Calculated properties

compound, space group, case, theory, remark, result, expt.
Zr₂Rh₄AlBi, R3̄m, -, LDA, -, calculated band gap 0.00 eV, -
SnGe₁₀Si, Pm, -, GFN1-xTB (tight binding), -, lowest optical-branch frequency at the BZ center (negative for an imaginary mode) 37.82 cm⁻¹, -
WHfO₄, Cmmm, pressurized to 8 GPa, GGA-PBEsol, -, density of states N(E) averaged over approximately E_F ± 0.2 eV 0.668 states/eV per atom, -
Ca₂CdZnO₄, P4/mmm, -, SevenNet-l3i5 (machine-learned potential), -, cell volume per atom 13.1 Å³ per atom, -
NiZnO₂, Cm, -, PET-OMat-S (machine-learned potential), not the ground state, compression modulus 126 GPa, -
MoRuSi, F4̄3m, -, r²SCAN, -, lowest optical-branch frequency at the BZ center (negative for an imaginary mode) 225.2 cm⁻¹, -
Ga5InN6, P3m1, -, r²SCAN, -, electron effective mass m* 0.16 mₑ, -
Co₆ZnGeC₂, P4/mmm, +1.6% equibiaxial strain in (001), r²SCAN, -, cell volume per atom 10.3 Å³ per atom, -
TaSiC₂, P6₃mc, -, PET-MAD-S 1.6 (machine-learned potential), -, heat of formation -0.05 eV atom⁻¹, -
ScN, P6₃/mmc, -, GGA-PBEsol, -, E − E_rocksalt 350.3 meV per atom, -
WMo2ReS8, P3m1, -, PBE+D3(BJ), -, density of states N(E) averaged over approximately E_F ± 0.4 eV 0.254 states/eV per atom; spin polarisation in the vicinity of the Fermi level 11.37 %; maximum site-projected spin moment 0.252 μ_B, -
Pd, -, -, GGA-PBEsol, -, crystallographic density D_x 12.16 g cm⁻³; average nearest-neighbor distance ⟨d_NN⟩ 2.739 Å; a 3.874 Å; Pd-site bond length averaged over the 12 nearest neighbours 2.739 Å, "density 12 g/cm³ (at STP), a = 3.89 Å (fcc, 298 K)"